Simulation summary

monoclinic Pt2TaS6 in C2/m, monoclinic was studied in r2SCAN-L, where its average DOS within approximately ±0.2 eV of the Fermi level equals 0.604 states/eV per atom.

Within r2SCAN+rVV10, monoclinic TaZnCd2In3 in C2/m, monoclinic is found to have an average DOS within approximately ±0.2 eV of the Fermi level of 0.236 states/eV per atom.

rhombohedral MgZnPt3Si in R3m, rhombohedral was studied in GGA-PBEsol (remark: doubtful), where its average DOS within approximately ±0.2 eV of the Fermi level equals 0.188 states/eV per atom.

Within GGA-PBEsol, orthorhombic TiNi5 in Cmmm, orthorhombic (+0.75% biaxial strain in the (001) plane) is found to have an average DOS within approximately ±0.2 eV of the Fermi level of 1.066 states/eV per atom, a strain energy of 0.981 meV atom⁻¹ and an average in-plane stress (σxx + σyy)/2 (tensile > 0) of 1.880 GPa.

orthorhombic MoRu5 in Cmmm, orthorhombic (-2% biaxial strain in the (001) plane) was studied in r²SCAN, where its average DOS within approximately ±0.2 eV of the Fermi level equals 1.026 states/eV per atom, its strain energy equals 16.14 meV atom⁻¹ and its average in-plane stress (σxx + σyy)/2 (tensile > 0) equals -9.396 GPa.

tetragonal BaMg2LaCu in P4/mmm, tetragonal was studied in PBEsol+SOC, where its average DOS within approximately ±0.2 eV of the Fermi level equals 1.046 states/eV per atom.

Within rev-vdW-DF2, monoclinic Ge2RhSe2Te2 in C2/m, monoclinic is found to have an average DOS within approximately ±0.2 eV of the Fermi level of 0.372 states/eV per atom.

orthorhombic Sn4CSi3 in Amm2, orthorhombic was studied in GGA-PBEsol, where its average DOS within approximately ±0.2 eV of the Fermi level equals 0.111 states/eV per atom.

orthorhombic SnGe in Amm2, orthorhombic (-1.5% uniaxial strain along [100]) was studied in r²SCAN, where its average DOS within approximately ±0.2 eV of the Fermi level equals 0.374 states/eV per atom and its uniaxial stress (tension positive) equals -1.135 GPa.

Mg6Pd2AlGa in Pmm2 was studied in HSE12s, where its average DOS within approximately ±0.2 eV of the Fermi level equals 0.314 states/eV per atom.

hexagonal Pd2Te in P63/mmc, hexagonal was studied in DFT-LDA, where its average DOS within approximately ±0.2 eV of the Fermi level equals 0.595 states/eV per atom.

tetragonal TaZnAl2 in I4/mmm, tetragonal was studied in GGA-PBEsol, where its average DOS within approximately ±0.2 eV of the Fermi level equals 0.402 states/eV per atom, its average vF equals 4.786 10⁵ m/s, its polycrystalline shear modulus in the Voigt-Reuss-Hill approximation equals 90.55 GPa, its Young's modulus E in the Hill approximation equals 223.5 GPa, its elastic stiffness constant C11 equals 214.8 GPa and its elastic stiffness constant C12 equals 142.1 GPa.

orthorhombic Ni2Cu3 in Immm, orthorhombic was studied in DFT-LDA, where its average DOS within approximately ±0.2 eV of the Fermi level equals 1.044 states/eV per atom, its DOS spin polarization near EF equals -18.14 % and its largest local spin magnetic moment μ_spin equals 0.099 Bohr magnetons.

cubic Nb3Ag in Pm-3n, cubic was studied in GGA-PBEsol, where its average DOS within approximately ±0.2 eV of the Fermi level equals 1.454 states/eV per atom, its polycrystalline shear modulus in the Voigt-Reuss-Hill approximation equals 58.12 GPa, its Young's modulus E in the Hill approximation equals 157.5 GPa, its elastic stiffness constant C11 equals 319.2 GPa, its elastic stiffness constant C12 equals 112.2 GPa and its elastic stiffness constant C44 equals 38.71 GPa.

rhombohedral AIS in R-3m, rhombohedral (at 16 GPa) was studied in GGA-PBEsol, where its average DOS within approximately ±0.2 eV of the Fermi level equals 0.189 states/eV per atom and its average vF equals 4.112 10⁵ m/s.

Within WC, hexagonal Sc3NiGa3Ge2 in P-62m, hexagonal is found to have an average DOS within approximately ±0.2 eV of the Fermi level of 0.527 states/eV per atom.